First-principles data

r2SCAN+rVV10 predicts that a free-standing (110) film of 4 cation layers cut from α-PbO2-type (Pbcn) TiO2 (indexed on a 4.5 × 5.5 × 4.9 Å cell, with 2 HF taken up on each face per 35 Å² cell) (remark: not checked against measurements) has a mean cation Bader charge QB in cation layer 1 from the surface, averaged over the upper and lower faces of 2.38 e and a mean cation Bader charge QB in cation layer 2 from the surface, averaged over the upper and lower faces of 2.35 e.